DFT results

compound; symmetry; case; theory; remark; result
ZrIn2Ga; P4/mmm, #123; neutral In_Ga center, 32-atom simulation cell, with respect to the elemental phases; hybrid DFT (HSE06); doubtful: it includes the strain energy of another functional's geometry; formation energy E_f 0.36 eV
CaCuBi; P31m, #157; neutral V_Ca center, 27-atom simulation cell, with respect to the elemental phases; PET-OMat-S (machine-learned potential); -; formation energy E_f 1.93 eV
Au3SnSb2; I4/mmm, #139; -; r²SCAN+SOC; doubtful: it includes the strain energy of another functional's geometry; ΔH_f -0.05 eV atom⁻¹
ZrTi2Te6; P-31m, #162; Mo_Ti center, 1 out of 6; DFT-LDA; doubtful: it includes the strain energy of another functional's geometry; energy of substitution 2.11 eV
Y3GaSe2(010) surface; Immm, #71; t_film = 5.7 Å; hybrid DFT (HSE06); -; calculated band-gap energy 0.00 eV
D03 Fe3Ge; -; Ag_Ge center, 1 out of 8; v2-sregTM; -; "average DOS within approximately ±0.4 eV of the Fermi level 0.930 states/eV per atom; spin polarisation near the Fermi level -41.36 %; total magnetization of the cell 52.15 Bohr magnetons; largest on-site spin moment 2.512 Bohr magnetons"
Sc4NbCo5; P4/mmm, #123; -; r²SCAN+rVV10; doubtful: it includes the strain energy of another functional's geometry; ΔH_f -0.29 eV atom⁻¹
MoCrC; P3m1; -; DFT (PBEsol); -; atomic volume 10.9 Å³/atom
MgZr5In6; P-1, #2; Sc_Zr center (next to 8 In, 1 Mg and 3 Zr), 1 out of 10; DFT (r2SCAN); -; energy of substitution -0.24 eV
Co3NiP4; Pm, #6; -; SOGGA; -; average DOS within approximately ±0.4 eV of the Fermi level 0.561 states/eV per atom
Mg3Cd3S5Se; Pm, #6; neutral V_Mg center (site 1 of 3), supercell of 24 atoms; hybrid DFT (HSE06); -; "calculated largest E_g near the Fermi energy 1.633 eV; calculated HOMO-LUMO energy gap ΔE_HL 0.000 eV; largest on-site spin moment 0.441 Bohr magnetons"
Ca2Au2Al(100) surface; C2/c, #15; t_film = 19.7 Å; DFT (PBEsol); -; average DOS within approximately ±0.2 eV of the Fermi level 0.565 states/eV per atom
Ru4Pt3(110) surface; I4/mmm, #139; t_film = 7.6 Å; DFT (PBEsol); -; E_surf 3.01 J m-2
Y4O; Pm-3m, #221; -; DFT (r2SCAN); -; average DOS within approximately ±0.4 eV of the Fermi level 1.181 states/eV per atom
Ag2Cu(110) surface; Fmmm, #69; t_film = 7.6 Å; BEEF-vdW; doubtful: it includes the strain energy of another functional's geometry; E_surf 1.04 J m-2
L10 CoPt; P4/mmm; Mn substituting for Pt, 12.5% Mn; DFT (r2SCAN); -; "cell parameter a 2.664 Å; unit cell dimension c 3.745 Å; average nearest-neighbor distance at the 12-coordinate dopant site 2.643 Å; atomic volume change ΔΩ/Ω_0 -0.351 %"